crystal	symmetry	case	method	remark	result
amorphous InGaZnO4	-	O atom (neighbours Ga at 1.88 Å (which has 4 O), Zn at 1.94 Å (4 O), In at 2.09 Å (4 O), Zn at 2.44 Å (5 O); 3.27 Å from the defect) at interstitial H (charge -1; as H on metal; nearest metals In at 1.8 Å, In at 2.0 Å, Ga at 2.7 Å, Zn at 2.7 Å and Zn at 3.0 Å)	r²SCAN	not checked against measurements; a learned potential made the glass; usually not the lowest form at this charge; includes a lasting rearrangement of the glass; without the cell's charged background, about 0.2 eV higher per unit of positive charge; with the core hole its sign may differ	initial-state O 1s binding energy relative to the average for oxygen in the defect-free film 0.30 eV; initial-state O 1s core-level binding energy shift relative to the same atom in the defect-free structure 0.29 eV
unterminated Ru(0001) vs. β-Si₃N₄(0001) functionalized with OH at 6.0/nm² and NH at 6.0/nm²	-	initial uptake of bis(ethylcyclopentadienyl)ruthenium after the inhibitor acetylacetone (enol) (100 Pa; a full layer wherever it stays), at 10 Pa precursor	transition-state theory on optB88-vdW//r2SCAN+rVV10 (no better than guessing on published processes)	r2SCAN+rVV10 missed its lab check on sticking probabilities; first steps on ideal surfaces, not a film's selectivity; the slab has a lower form; this approach missed its lab check on selectivity; uptake on Ru(0001) is rough	decimal log of the ratio of uptake rates on Ru(0001) and on OH-terminated Si₃N₄ at 150 °C 16.3; decimal log of the ratio of uptake rates on Ru(0001) and on OH-terminated Si₃N₄ at 250 °C 11.9; decimal log of the ratio of uptake rates on Ru(0001) and on OH-terminated Si₃N₄ at 350 °C 8.9
gas-phase dissociative ionization e⁻ + MoCl3(OMe) → MoCl3⁺ + OCH3 + 2 e⁻	-	-	B2GP-PLYP-D3(BJ)//ωB97X-D3(BJ)	not checked against measurements	0 K thermochemical limit for the reaction 12.30 eV
free-standing (001) slab of polar orthorhombic (Pca21) HfO₂ with 6 cation layers	-	1 by 2 cell, polar axis c, positive face takes up 3 OH⁻ and negative face an equal number of H⁺ per 52 Å² cell	PBEsol on r2SCAN+rVV10 geometries	not checked against measurements; includes the effect of the field from its faces' net charge	surface excess energy per unit area relative to the parent crystal and gaseous H₂O at 0 K, averaged over both sides 0.792 J m-2; energy with respect to the bulk monoclinic (P21/c) phase and isolated H₂O at 0 K 275.9 meV per cation
metal-ferroelectric-metal stack of (001)-oriented P4mm PbTiO₃ and Pd(001) electrodes at zero bias	-	17 cation planes thick, ending in PbO, fcc Pd strained to fit the film, abrupt single-domain model	TASK on r2SCAN+rVV10 geometries	the same calculation in r2SCAN+rVV10 missed its lab check; includes any change in the interface's bonding	electron barrier change ΔΦn upon polarization switching (away from the electrode minus toward it) 0.96 eV
the gas-phase reaction ZnH(NEtMe) → ZnH2 + MeN=CHMe	-	-	transition-state theory on r2SCAN-D4//PBE0-D3(BJ)	not checked against measurements	lg(k∞/s⁻¹) at T = 200 °C -3.4; lg(k∞/s⁻¹) at T = 300 °C -0.4; lg(k∞/s⁻¹) at T = 400 °C 1.7
nickel monosilicide	Pnma	interstitial N atom (Nᵢ), lowest-energy site, N coordinated by 2 Si and 3 Ni, N from NH₃ with H₂ as by-product	r²SCAN	not checked against measurements	solution energy E_sol excluding zero-point energy 2.85 eV; E_sol (with ZPE) 2.44 eV
TiN(111), with a full layer of F in the places of the next N	-	tricarbonyl(trimethylenemethane)ruthenium adsorbed, 0.93 nm² cell, gas at 10 Pa	transition-state theory on r2SCAN+rVV10	not checked against measurements	log10 of the equilibrium fractional coverage by the intact molecule at 250 °C, ignoring reactions -9.7
low-cristobalite SiO₂(101) carrying 4.9 single silanol (≡Si–OH) sites per nm²	-	etch step (*O)3Si(CH3) + H2O(g) → (*O)2Si(CH3)(OH) + *OH (H2O breaking the Si-O back bond), 1.63 nm² slab model	HSE06-D3(BJ)//r2SCAN+rVV10 with a CCSD(T) cluster correction	not checked against measurements	reactant adsorption energy (negative if bound) -0.55 eV; E(product) − E(separated reactants) 0.07 eV
the gas-phase ligand exchange Ta(CH3)3Cl2 + Si2H6 → TaH(CH3)2Cl2 + CH3SiH2SiH3	-	-	ωB97X-D3(BJ)	-	ΔrS(298 K, 1 bar) 21.6 J/(mol K); reaction zero-point energy change ΔE_ZPE 3.5 kJ mol⁻¹
monoclinic (P21/c) HfO2 with Gd on 12.5% of the cation sites and Ta on 12.5% of the cation sites	-	stress-free, one quasi-random Hf24Gd4Ta4O64 cell	r2SCAN+rVV10	-	effective number of nearest neighbors of Gd 6.7; average bond length of Gd 2.271 Å; effective number of nearest neighbors of Hf 6.7; average bond length of Hf 2.130 Å; effective number of nearest neighbors of Ta 6.5; average bond length of Ta 2.043 Å
hydroxylated monoclinic ZrO₂(1̄11) slab carrying 4.5 bridging OH groups per square nanometer	-	band of the bend of OH bonded to two Zr (the higher in wavenumber of 2 such; 5 modes per cell) at the reacting site before the step O-H* + HfCl4 → O-HfCl3* + HCl, A_cell = 1.3 nm²	rev-vdW-DF2	not checked against measurements	IR intensity per cell from the dynamic dipole normal to the surface 56 km/mol
bare TiSi₂(001) in the C54 phase	-	tricarbonyl(trimethylenemethane)ruthenium adsorbed on a full inhibitor layer of trimethoxy(propyl)silane (bound by Si(nPr)(OMe)3 → SiC5H13O2* + CH3O*; 1.3 per nm²), less one molecule per cell,, slab cell with a surface area of 1.57 nm²	r2SCAN+rVV10	not checked against measurements; the slab has a lower form	adsorption energy for molecular (undissociated) adsorption, negative if favourable -3.27 eV
wurtzite gallium mononitride	P6₃mc	interstitial F atom neighboring Ga-site Li (Fᵢ–Li_Ga), lowest formation energy configuration for each q	r²SCAN	not checked against measurements	lowest eigenvalue of the elastic dipole tensor in charge state -1, with the Fermi level at the VBM (positive for lattice expansion) 5.9 eV; elastic dipole P_mid (intermediate eigenvalue, positive for outward expansion of the crystal), charge -1, EF = VBM 7.7 eV; largest principal value of the elastic dipole tensor in charge state -1 with the Fermi level at the VBM (positive for lattice expansion) 18.5 eV
wurtzite-type AlN containing O at 6.25% of anion sites and charge-balancing cation vacancies at 2.08% of cation sites	-	(0001) epilayer, biaxial strain ε∥ = +3%, cell contents Al₄₇N₄₅O₃	GGA-PBEsol	not checked against measurements	c-axis longitudinal speed of sound under open-circuit conditions 9.81 km/s
P63mc GaN containing 2.7×10²¹ cm⁻³ of Zn_Ga substitutional defects (6.25% of Ga sites)	-	periodic neutral impurities, r2SCAN lattice of the undoped host, spin-orbit coupling neglected	TASK on r2SCAN geometries	the same calculation in HSE06 missed its lab check	absorption-edge blueshift of the pristine host in the rigid-band approximation (RBA) at equivalent hole doping 0.491 eV; optical effective mass of the undoped host at the same hole concentration in the rigid-band approximation 1.38 mₑ; bare plasma frequency ωp of the pristine host under rigid-band p-type doping to the same carrier density 1.65 eV